Simulation summary

Calculations on a Ga atom (bonded to 4 O; 3.52 Å from the defect) at interstitial H (charge -1; as a hydroxyl; nearest metals Zn at 2.6 Å, In at 2.7 Å, Ga at 2.7 Å, Zn at 2.8 Å and Ga at 2.9 Å) in a-InGaZnO₄ at a low density of 4.75 g/cm³ with HSE06 on r²SCAN geometries (remark: such values missed their lab check; a learned potential made the glass; metals trap two of the electrons, and in HSE06 such forms are almost never as stable as charge +1; includes a lasting rearrangement of the glass; the sign means little, as η is near 1) yield a ⁷¹Ga quadrupole coupling C_Q (eQV_zz/h) of -17.5 MHz.